DFT results

At the DD-PBE0 on HSE06 geometries level, As on Si's site next to interstitial F in α-quartz SiO2 (P3221) (charge +1, spin 1/2, about C1 symmetry, nucleus: O with 2 Si at 1.59 to 1.61 Å, 4.11 Å from the atom with the most spin) shows a ¹⁷O isotropic hyperfine coupling constant of -6.08 MHz, an anisotropic ¹⁷O hyperfine coupling constant b (A∥ = a + 2b) of -1.68 MHz, an eQV_zz/h at the ¹⁷O nucleus of -5.25 MHz and an atomic spin population (Voronoi partitioning) of 0.008 electrons.

At the r2SCAN on HSE06 geometries level, a N-on-O substitution adjacent to a N-on-O substitution (N(O)–N(O)) in m-hafnia (charge +1, spin 1/2, on the O site with 3 Hf at a mean 2.08 Å and the O site with 3 Hf at a mean 2.08 Å, about C1 symmetry, nucleus: O with 3 Hf at 2.05 to 2.11 Å, 2.72 Å from the atom with the most spin) (remark: in a test radical the isotropic part was over 25% off the all-electron value) shows a ¹⁷O isotropic hyperfine coupling constant of -7.88 MHz and an anisotropic ¹⁷O hyperfine coupling constant b (A∥ = a + 2b) of -3.74 MHz.

At the PBEsol on HSE06 geometries level, interstitial Fe in α-Al2O3 (R-3c) (charge +3, spin 1/2, about Ci symmetry, nucleus: O with 1 Fe at 1.89 Å and 4 Al at 1.90 to 2.14 Å, 1.89 Å from the atom with the most spin, mean of 2 alike) shows a ¹⁷O isotropic hyperfine coupling constant of -1.39 MHz, an anisotropic ¹⁷O hyperfine coupling constant b (A∥ = a + 2b) of -2.67 MHz and an atomic spin population (Voronoi partitioning) of 0.002 electrons.

At the HSE06 hybrid DFT level, a Si-on-Ga substitution adjacent to a Zn antisite on the Ga site (Si(Ga)–Zn(Ga)) in InGaZnO4 (IGZO) (P2/m, #10) (Ga and Zn ordered in rows, charge +1, spin 1/2, about C1 symmetry, nucleus: O with 1 Ga at 1.94 Å and 2 Zn at 2.06 to 2.15 Å, with the most spin) shows a ¹⁷O isotropic hyperfine coupling constant of -52.8 MHz, an anisotropic ¹⁷O hyperfine coupling constant b (A∥ = a + 2b) of -120 MHz, an eQV_zz/h at the ¹⁷O nucleus of -12.3 MHz, a η of 0.25, an atomic spin population (Voronoi partitioning) of 0.791 electrons and a net s-electron spin within the atom's projector augmented-wave sphere of 0.012 electrons.